Simulation summary

formula  symmetry  case  experiment  method  remark  result
alpha-alumina  -  Cl_O–V_O center, charge 0, spin 1/2, about C1 symmetry, nucleus: O with 4 Al at 1.82 to 2.01 Å, 2.62 Å from the atom with the most spin  -  HSE  -  a_iso(¹⁷O) -68.7 MHz; b(¹⁷O) in A∥ = a + 2b -7.53 MHz; eQV_zz/h at the ¹⁷O nucleus 2.21 MHz; asymmetry of the EFG tensor 0.48; atomic spin population (Voronoi partitioning) 0.057 electrons; atomic s spin population ρs (PAW sphere) 0.007 electrons
methyl-terminated amorphous SiO2 with residual OH (2.8 Si-CH3 and 1.4 OH per nm²), a model of SiOCH  -  RuO4 adsorbed on a full inhibitor layer of HCOOH (bound by HCOOH + OH* → CHO2* + H2O; 1.4 per nm²), simulation cell cross-section 1.45 nm²  -  transition-state theory on r²SCAN+rVV10  not checked against measurements; one patch of a glass that a learned potential made; the slab may have a lower form; with estimated vibrations  molecular desorption activation energy from the local Arrhenius slope at 250 °C 0.44 eV; log10 A (s⁻¹), molecular desorption, 250 °C 15.4; base-10 logarithm of the rate constant for desorption of the intact molecule in s⁻¹ at 150 °C 10.1; base-10 logarithm of the rate constant for desorption of the intact molecule in s⁻¹ at 250 °C 11.1; base-10 logarithm of the rate constant for desorption of the intact molecule in s⁻¹ at 350 °C 11.8
COOH* → CO2* + H* on the Si-terminated tetragonal MoSi2(112) surface  -  -  -  harmonic transition-state theory on rev-vdW-DF2  this method missed its lab check on barriers  log10 of the forward rate coefficient in s⁻¹ at 200 °C 12.5; log10 of the forward rate coefficient in s⁻¹ at 300 °C 12.6; log10 of the forward rate coefficient in s⁻¹ at 400 °C 12.7; log10(k_rev/s⁻¹) at 300 °C, per site at unit coverages 4.6
amorphous InGaZnO4 (cooled at 270 K/ps)  -  O atom (bonded to 2 In, 1 Ga and 1 Zn; to 2 In and 1 Zn without the defect; 3.88 Å from the defect) at an O vacancy (charge 0; the missing O was bonded to 2 In and 1 Zn; nearest metals Zn at 1.7 Å, In at 1.9 Å, In at 2.4 Å, Zn at 2.9 Å and Zn at 3.1 Å)  -  HSE06 on r²SCAN geometries  such values missed their lab check; a learned potential made the glass  ¹⁷O quadrupole coupling constant (C_Q) -2.17 MHz
initially bare Mo(110), after adsorbing 4.8 Br per nm²  -  removal of one surface atom as Mo(g), 0.84 nm² cell  -  r²SCAN+rVV10  not checked against measurements; an upper bound  ΔE_rem (minimum over sites found, any ligands supplied by the surface) 7.12 eV
product complex of the gas-phase reaction Al(CH3CH(CH3)O)(CH3)2 + Si(OH)(OSiH3)3 → Al(CH3)2(OH) + Si(OSiH3)3(OCH(CH3)2)  -  singlet; second reactant: a molecular model of a lone silanol; surface modeled: silica  -  ωB97X-D3(BJ)  -  length of the Al–O bond that is cleaved in the reaction 1.95 Å; aluminum-oxygen bond order from Mayer analysis for the bond that the reaction breaks 0.46; length of the Si–O bond that is cleaved in the reaction 2.83 Å; silicon-oxygen bond order from Mayer analysis for the bond that the reaction breaks 0.00; Al–O distance (bond formed in the reaction) 1.77 Å; Mayer bond order for the aluminum–oxygen bond established in the course of the reaction 0.88
monoclinic gallium oxide  -  Cr_Ga, charge +1, spin 1, on the Ga site with 6 O at a mean 2.00 Å, about Cs symmetry, nucleus: Ga with 6 O at 1.93 to 2.12 Å, 3.14 Å from the atom with the most spin, mean of 2 alike  -  HSE  -  ⁶⁹Ga quadrupole coupling constant 10.4 MHz; asymmetry of the EFG tensor 0.66; atomic spin population (Voronoi partitioning) 0.002 electrons; atomic s spin population ρs (PAW sphere) 0.002 electrons; local p-channel spin population (PAW-sphere projection) 0.001 electrons
CH3CH2CH3 surface species on an Al3Ta(110) slab with aluminum termination  -  -  -  detailed balance with unit sticking on r²SCAN+rVV10//rev-vdW-DF2  the same calculation in rev-vdW-DF2 missed its lab check on binding energies  log10 of the desorption rate constant in s⁻¹ at 200 °C 12.3; log10 of the desorption rate constant in s⁻¹ at 300 °C 12.7; log10 of the desorption rate constant in s⁻¹ at 400 °C 12.9
VO(NH2)⁻ + NH2 channel of dissociative attachment to VO(NH2)2 in the gas phase  -  -  -  B2GP-PLYP-D3(BJ)//ωB97X-D3(BJ)  not checked against measurements  thermodynamic threshold energy at 0 K 3.09 eV
isolated neutral Zn–Cs diatomic system  -  sign convention: + for a positive Cs end, state: lowest found  -  scalar-relativistic r²SCAN  -  electric dipole moment at an internuclear distance of 0.7 Å 1.21 D; electric dipole moment at an internuclear distance of 0.8 Å 1.96 D; electric dipole moment at an internuclear distance of 0.9 Å 2.69 D; electric dipole moment at an internuclear distance of 1 Å 3.82 D; electric dipole moment at an internuclear distance of 1.1 Å 4.73 D; electric dipole moment at an internuclear distance of 1.2 Å 5.39 D
asymmetric 46.4° grain boundary (12 -11 5)/(16 -3 -5) (Σ29) in fcc Al  -  -  -  LAK + Landauer transport  the same calculation in r2SCAN missed its lab check; a lower structure may exist  specific resistance (resistance × area) 0.323 fΩ m²; mean reflection coefficient for electrons arriving from the (12 -11 5) grain 29.5 %; mean reflection coefficient for electrons arriving from the (16 -3 -5) grain 32.4 %; Landauer conductance per unit area 0.9588 ×10¹⁵ S/m²
amorphous In-Zn-O with In:Zn = 2:1  -  O atom (bonded to 4 In; 3.54 Å from the defect) at an O vacancy (charge 0; the missing O was bonded to 3 In; nearest metals In at 1.6 Å, In at 2.0 Å, In at 2.3 Å, In at 3.6 Å and In at 3.6 Å)  -  r²SCAN  not checked against measurements; a learned potential made the glass; it may ionize in a larger cell; with the core hole its sign may differ  O 1s XPS binding energy shift (initial-state approximation) referenced to the mean of all O sites in the defect-free film 0.06 eV; initial-state ΔBE(O 1s) vs. the same atom without the defect -0.06 eV
N in place of O at the 180° domain wall on (100) in polar orthorhombic (Pca21) HfO2  -  with the tetragonal pattern kept and the polar layers in register, charge -1, defect at (0.25, 0.75, 0.25) of the non-polar parent's cell, 3-fold O site, one defect per 51 Å² of wall  -  r²SCAN+rVV10  not checked against measurements; the fixed cell favours places midway through a step; uncorrected for its images' field, which can attract the wall  domain-wall binding energy of the defect (positive = bound) 0.071 eV
acid-mediated hydrolysis of the silicon–fluorine bond by aqueous H3O⁺ on a halogen-etched silicon surface modeled as a SiH(SiH3)2–F cluster  -  3 extra explicit H2O, [etchant] = 1 M, associative pathway  -  r²SCAN-D4/SMD//B3LYP-D4  this method missed its lab check; probably too high, as the hydronium must stay beside the bond  ΔG(separated reactants → reactant complex) at 25 °C 32.9 kJ mol⁻¹; ΔG(separated reactants → intermediate adduct) at 25 °C 62.2 kJ mol⁻¹; Gibbs energy change from the separated reactants to transition state 2 (Si–F bond scission accompanied by 2 hydrogen transfers) at 25 °C 84.8 kJ mol⁻¹; ΔG(separated reactants → product complex) at 25 °C 56.8 kJ mol⁻¹
bare Si0.5Ge0.5(100), with buckled dimers (p(2×2))  -  one impact of a neutral 25 eV Ar atom, incident along the normal, aimed at a point 0.1 Å from the highest atom, which is Ge, on a line that passes 0.09 Å from Ge at the top and 1.84 Å from Ge 1.7 Å below the top, slab at 0 K, depths below the host's highest atom, negative above it  -  r²SCAN molecular dynamics  one trajectory, not a mean  distance from the projectile to the nearest atom at 1.2 fs 3.87 Å; distance from the projectile to the nearest atom at 7.1 fs 3.22 Å; distance from the projectile to the nearest atom at 13.1 fs 2.58 Å; distance from the projectile to the nearest atom at 19.2 fs 1.95 Å; distance from the projectile to the nearest atom at 26.6 fs 1.49 Å; distance from the projectile to the nearest atom at 31.3 fs 1.68 Å
clean monoclinic HfO2(-111) surface  -  surface Hf atom (bonded to 6 O, and to O of the adsorbate; 1.3 Å below the adsorbate-free surface's top heavy atom; one of 2 alike) beside reacted acetylacetone (enol) (split into C5H7O2 (on Hf) and H (on O)), adsorption density 0.76 nm⁻²  -  r²SCAN ΔSCF on r²SCAN+rVV10 geometries  its lab check passed, but had no case like this; other products may be lower; less sure for a transition metal in a compound  Hf 4f7/2 CLS relative to the substrate component 0.09 eV; initial-state term of ΔEB(Hf 4f7/2) relative to the substrate line 0.03 eV; relaxation contribution to the Hf 4f7/2 chemical shift with respect to the substrate peak 0.06 eV
cubic hafnium nitride (HfN)  #225  (100) surface, 15.8 Å slab model cleaved across an interlayer gap of 2.26 Å, relaxed with (1×1) periodicity, each face ending in Hf and N atoms  HfN (Fm-3m): work function = 3.7 eV  r²SCAN  -  work function Φ 2.10 eV
FeB-type hafnium monosilicide  #62  r²SCAN geometry, b < c < a setting  -  HSE06 + Boltzmann transport with a constant mean free path  the same calculation in r2SCAN missed its lab check  initial slope dρ_H/dB of the ordinary Hall resistivity for B ∥ a at 295 K (negative if electron-like) -7.42 ×10⁻¹⁰ m³/C; ordinary Hall coefficient for B ∥ b and ωcτ ≪ 1 at 295 K (RH < 0 for electrons) -23.7 ×10⁻¹⁰ m³/C; ordinary weak-field Hall coefficient at 295 K with the field along the c axis (negative for electron-like carriers) -3.64 ×10⁻¹⁰ m³/C; direction-averaged initial slope dρ_H/dB of the ordinary Hall resistivity at 295 K (negative if electron-like) -11.6 ×10⁻¹⁰ m³/C
the second intermediate in the aqueous cleavage of the Si-C bond of Si(OSiH3)3-CH3 (a cluster model of a low-k organosilicate) by NH2O⁻  -  3 further explicit waters, etchant at 1 mol/L, associative path; at this point: adduct  -  ωB97M-V/SMD//B3LYP-D4  -  Si–C(leaving group) Wiberg bond index 0.70; partial charge on the central Si from IAO population analysis 1.69 e; intrinsic atomic orbital (IAO) charge of the departing carbon -0.89 e
amorphous indium gallium oxide (In:Ga = 2:1 in atomic ratio) with interstitial hydrogen  -  180-atom supercell, sample 4  -  HSE06 (relaxed in HSE06)  a learned potential made the glass; not checked against measurements; the RPA puts such levels lower in energy  (+1/-1) transition level below the conduction band minimum (most stable site for each charge state, hydride only for charge -1) -0.83 eV; +1/-1 transition level depth below the conduction band edge, from the global-minimum site of each charge state -0.64 eV
4H-silicon carbide  -  P_C, 4H phase, carbon k position, net charge +1 on the defect  -  r²SCAN  -  P displacement from the ideal lattice site 0.03 Å
the reaction W((CH3)3CN)2(N(CH3)2)2(g) → W(s) + 3/2 CH3C(CH2)CH3(g) + 2 CH3NCH2(g) + 2 HCN(g) + 3 H2(g)  -  -  -  r²SCAN+rVV10//rev-vdW-DF2  this method missed its lab check, putting depositions too far uphill  reaction energy without zero-point or thermal corrections 8.10 eV; ΔrG at 200 °C, pi = 1 bar for every gas 1.75 eV; ΔrG at 300 °C, pi = 1 bar for every gas 0.64 eV; ΔrG at 400 °C, pi = 1 bar for every gas -0.47 eV
a-In–Ga–Zn–O with cation ratio In:Ga:Zn = 1:1:2  -  O atom (bonded to 2 In and 2 Zn; 3.96 Å from the defect) at interstitial H (charge +1; as a hydroxyl; nearest metals Zn at 2.2 Å, Zn at 2.4 Å, Zn at 2.5 Å, Ga at 2.5 Å and In at 2.7 Å)  -  HSE06 on r²SCAN geometries  such values missed their lab check; a learned potential made the glass  ¹⁷O quadrupole coupling constant (C_Q) -2.97 MHz
180°-twisted HfS2 bilayer with AbC AcB stacking  -  site letters run upward, cations lowercase and anions uppercase, doped between two symmetric gate electrodes, Fermi statistics at 300 K, nuclei fixed  -  rev-vdW-DF2  not checked against measurements  fraction of holes in layer 1 from the bottom at p = 3×10¹³ cm⁻² 0.54; fraction of holes in layer 2 from the bottom at p = 3×10¹³ cm⁻² 0.46; fraction of holes in layer 1 from the bottom at p = 1×10¹³ cm⁻² 0.59; fraction of holes in layer 2 from the bottom at p = 1×10¹³ cm⁻² 0.41; fraction of holes in layer 1 from the bottom at p = 0.3×10¹³ cm⁻² 0.65; fraction of holes in layer 2 from the bottom at p = 0.3×10¹³ cm⁻² 0.35
Si(100)-(2×1) passivated with one Cl per dimer atom, in which 1.7 Cl/nm² have been swapped for F  -  removal of one surface atom as SiF2(g), 1.18 nm^2 surface supercell  -  RPBE//r²SCAN+rVV10  not checked against measurements; an upper bound  ΔE_rem (minimum over sites found, any ligands supplied by the surface) 4.11 eV
SiO2 on Si(110)  -  O vacancy (charge 0; 0.2 Å into the amorphous SiO2 from the interface; nearest its centre are Si at 1.3 Å, Si at 1.4 Å and O at 2.2 Å) in a stack  -  PBEsol on HSE06 geometries  atoms' shifts narrowly missed their lab check; one small model of the interface  defect-induced initial-state ΔEB(O 1s) for one atom at a distance of 3.6 Å from the defect center -0.01 eV; defect-induced initial-state ΔEB(Si 2p) for one atom at a distance of 3.8 Å from the defect center 0.11 eV; change in Si 2p binding energy on introducing the defect (initial-state model, single atom, lower in value of 2 kinds of site 3.9 Å from the defect centre) -0.07 eV; defect-induced initial-state Si 2p binding-energy shift for one atom 3.9 Å from the defect center (higher-valued of 2 site types at that distance) 0.00 eV; defect-induced initial-state ΔEB(O 1s) for one atom at a distance of 4.1 Å from the defect center 0.07 eV
a-In–Ga–Zn–O with cation ratio In:Ga:Zn = 2:2:1  -  Ga atom (neighbours O at 1.82, 1.83, 1.86 and 1.91 Å; nearest metal Zn at 3.00 Å), quenched structure 8, no defects  -  r²SCAN ΔSCF  not checked against measurements; a learned potential made the glass  Ga 2p XPS binding energy shift vs. the mean over Ga atoms in the defect-free film 0.07 eV
AlMe2Cl adsorbate on pristine Co(0001)  -  adsorbed without dissociation, 1.19/nm²  -  vdW-DF2  the same calculation in r2SCAN+rVV10 missed its lab check; partly dissociated, with a bond stretched by over 18%; at best metastable, as a reacted form is lower in r2SCAN+rVV10  Ead with ½ E([AlMe2Cl]2) as the gas-phase reference -0.21 eV
Si(SiH3)2(OH)-H + F⁻ (aqueous Si-H cleavage, Si cluster model)  -  3 extra explicit H2O, [etchant] = 1 M, associative pathway  -  ωB97M-V/SMD//B3LYP-D4  this method missed its lab check  effective activation Gibbs energy at 25 °C (maximum rise above the lowest preceding minimum, reactants included) 83.9 kJ mol⁻¹; common logarithm of the transition-state theory (TST) rate per bond per second in 1 molar etchant at 25 °C -1.9; common logarithm of the per-bond second-order rate constant k2 in L mol⁻¹ s⁻¹ (Eyring theory, 25 °C, infinite dilution) -1.9
isolated neutral S–Ni diatomic system  -  lowest electronic state found, classical scattering, repulsive part of the potential, vs. center-of-mass energy  -  scalar-relativistic MP2  not checked against measurements  momentum-transfer cross section at 100 eV 2.82 Å²
reaction Al(CH2CHCH2)(N(CH3)2)2* → Al(N(CH3)2)2* + CH2CHCH2* on Al/Rh-terminated RhAl(110)  -  -  -  rev-vdW-DF2  this method missed its lab check  ETS − EIS, with the adsorbed reactant as initial state 0.72 eV; apparent activation barrier, referenced to the gas-phase reactant -2.49 eV
TiN(111) surface with a full O monolayer at bulk-continuation N sites, one in three O present as O-H  -  reaction O-H* + HfCl4 → O-HfCl3* + HCl at a full inhibitor layer of trimethoxy(propyl)silane (bound by Si(nPr)(OMe)3 + H* → SiC5H13O2* + CH4O; 1.8 per nm²), less one molecule per cell,, simulation cell cross-section 1.62 nm²  -  optB88-vdW//r²SCAN+rVV10  not checked against measurements  transition-state energy relative to the separated reactants -1.02 eV; reaction barrier from the adsorbed state 0.58 eV; TS energy on the inhibited surface relative to that on the uninhibited surface, each at its best site 0.05 eV; ΔEr for forming the adsorbed products from the non-interacting reactants -1.81 eV; reaction energy from the separated reactants to the separated products -1.42 eV